Simulation summary

* GaKGe2F8 (P-1): r2SCAN+rVV10 shifted to the HSE06 gap long-wavelength limit of the optical refractive index n∞ 1.60, ion-clamped dielectric constant 2.56, 589 nm refractive index 1.63, long-wavelength birefringence 0.098, refractive-index anisotropy at 589 nm 0.116, Abbe value 34